With RPBE at r2SCAN's lattice, we obtain for the Mg$_{Si}$-As$_{Si}$ associate in 4H-SiC (P6$_3$mc, No. 186) (4H polytype, charge +1, Cs symmetry, local vibrational mode: the 2nd highest of 4, mostly of atoms other than the defect's Mg, in a phonon gap) (remark: its lab check passed, but had no case like this) a harmonic wavenumber ν̃ of 668 cm-1.
With RPBE, we obtain for diffusion of the interstitial N in bulk CsCl-type NiAl (remark: not checked against measurements) a migration barrier E$_m$ of 0.41 eV.
With r2SCAN+rVV10 on rev-vdW-DF2 geometries, we obtain for an ordered monolayer of the carboxylic acid C7H6O2 (R-COOH → RCOO* + ½ H2, R = phenyl) on pristine Mo(110) (4.09 molecules per nm², 2 per cell) (remark: this kind of calculation missed its lab check; such changes were mostly too negative; a carboxylate has bent over, and binds through its carbon too) a Φ$_{coated}$ − Φ$_{uncoated}$ of -0.95 eV.
With optB86b-vdW, we obtain for a 5-layer stack of MoS2 in AbA CaC AbA CaC AcA stacking (sites lettered from the bottom, anions in capitals) (remark: not checked against measurements) an atom-averaged electrostatic potential of layer 2 minus that of layer 1 (counting from the bottom) of 65.6 mV, an atom-averaged electrostatic potential of layer 3 minus that of layer 2 (counting from the bottom) of -56.7 mV, an atom-averaged electrostatic potential of layer 4 minus that of layer 3 (counting from the bottom) of 56.3 mV and an atom-averaged electrostatic potential of layer 5 minus that of layer 4 (counting from the bottom) of -7.9 mV.
Calculations on Sn(NMe2)4 adsorbed on bare Si(100), with buckled dimers (p(2×2)) (coverage 0.85 per nm², intact) with RPBE-D3//r2SCAN+rVV10 (remark: the same calculation in r2SCAN+rVV10 missed its lab check; at best metastable, as a reacted form is lower in r2SCAN+rVV10) yield a ΔE$_{ads}$ (negative means binding) of -1.61 eV.
With DFT (LDA), we obtain for a stack of two α-In$_2$Se$_3$-type In$_2$S$_3$ quintuple layers in the AcBbA BcCaB configuration with their tetrahedrally coordinated sides toward the van der Waals gap (sites lettered from the bottom, anions in capitals, doped by two symmetric gates, carriers at 300 K, atoms held fixed) (remark: not checked against measurements) a carrier density in layer 1 from the bottom normalized to the total of 0.3×10¹³ electrons/cm² of 0.48, a carrier density in layer 2 from the bottom normalized to the total of 0.3×10¹³ electrons/cm² of 0.52, a carrier density in layer 1 from the bottom normalized to the total of 1×10¹³ electrons/cm² of 0.48, a carrier density in layer 2 from the bottom normalized to the total of 1×10¹³ electrons/cm² of 0.52, a carrier density in layer 1 from the bottom normalized to the total of 3×10¹³ electrons/cm² of 0.48 and a carrier density in layer 2 from the bottom normalized to the total of 3×10¹³ electrons/cm² of 0.52.
Calculations on the SiH$_3$SiH$_2$SiH$_2$* → SiH$_3$SiH$_2$* + SiH$_2$* step on the Si-terminated PtSi(011) surface, indexed with b < a < c with r2SCAN+rVV10//rev-vdW-DF2 (remark: not checked against measurements) yield a reaction energy with each species adsorbed separately of -0.58 eV.
Calculations on the gas-phase EI fragmentation pathway ScCl$_2$(SH) + e⁻ → ScCl(SH) + Cl⁺ + 2e⁻ with ωB97M-V//ωB97X-D3(BJ) (remark: not checked against measurements) yield a thermochemical threshold at 0 K of 18.11 eV.
Calculations on O_i point defect near the interface of a-SiO$_2$ on a-InGaZnO$_4$ (3.2 Å into the amorphous InGaZnO4 from interface 2, bonded to 2 In + 1 O at charge +1, bonded to 3 In + 1 Zn at charge -2) with DFT-HSE06 (remark: one site in one model; a metastable level; this method missed its lab check) yield a (-1/-2) charge transition level above the VBM of amorphous InGaZnO$_4$ of 1.59 eV, a (-1/-2) charge transition level below the CBM of amorphous InGaZnO$_4$ of 1.04 eV, a (-1/-2) charge transition level above the VBM of amorphous SiO$_2$ of 2.75 eV and a (-1/-2) charge transition level below the CBM of amorphous SiO$_2$ of 4.72 eV.
With r2SCAN molecular dynamics, we obtain for one impact of a neutral 15 eV He atom on bare W(100) surface (incident along the normal, on a line that passes 1.16 Å from W at the top and 1.63 Å from W at the top, slab at 0 K, depths below the host's highest atom, negative above it) (remark: one trajectory, not a mean) an instantaneous slab kinetic energy (t = 0.5 fs) of 0.00 eV, an instantaneous slab kinetic energy (t = 2.9 fs) of 0.00 eV, an instantaneous slab kinetic energy (t = 5.3 fs) of 0.00 eV, an instantaneous slab kinetic energy (t = 7.8 fs) of 0.00 eV, an instantaneous slab kinetic energy (t = 10.5 fs) of 0.02 eV and an instantaneous slab kinetic energy (t = 13.9 fs) of 0.22 eV.
With RPBE on rescaled r2SCAN geometries, we obtain for a freestanding NW (wire axis ∥ [2$\bar{1}$$\bar{1}$0], D = 0.6 nm) of WC (P$\bar{6}$m2, No. 187) (8 atoms per repeat, as W4C4, 300 K, current along the wire) (remark: not checked against measurements) a ballistic conductance of 4.22 G₀, a conductance per unit cross-section in the ballistic limit of 1.12 ×10¹⁵ S/m², an area-normalized ballistic conductance relative to bulk of 4.09 and a conductivity normalised by its bulk value at the same constant τ of 4.55.
Calculations on a surface Ga atom (bonded to 3 As, and to O of the adsorbate; 0.5 Å below the adsorbate-free surface's top heavy atom; one of 2 alike) beside the adsorbed product of the step MoO2Cl2 → MoO2Cl* + Cl* on bare GaAs(110) surface (coverage 0.74 per nm²) with r2SCAN ΔSCF on r2SCAN+rVV10 geometries (remark: its lab check passed, but had no case like this; the product may have lower forms) yield a ΔE$_B$(Ga 2p3/2) relative to the substrate line of 0.08 eV, an initial-state contribution to the Ga 2p3/2 core-level shift relative to the substrate peak of -0.20 eV and a final-state contribution to the Ga 2p3/2 core-level shift relative to the substrate peak of 0.28 eV.